Calculated properties

formula	case	functional	remark	indium-115 quadrupolar coupling C_Q [MHz]
amorphous InGaZnO₄ (a-InGaZnO₄)	In atom (bonded to 4 O; 3.37 Å from the defect) at an O vacancy (charge +2; the missing O was bonded to 2 In and 1 Ga; nearest metals Ga at 2.1 Å, In at 2.5 Å, In at 2.5 Å, Ga at 2.6 Å and Ga at 3.3 Å)	LAK on r2SCAN geometries	such values missed their lab check, which had only other elements; a learned potential made the glass; the sign means little, as η is near 1	176